DFT results

HSE06 predicts that Au₇Cu in Fmmm has a formation enthalpy of 0.0 eV per atom.

mBEEF gives ordered HfS₁.₂Te₀.₈ in P3m1 (remark: doubtful: it includes the strain energy of another functional's geometry) a formation enthalpy of -1.4 eV per atom.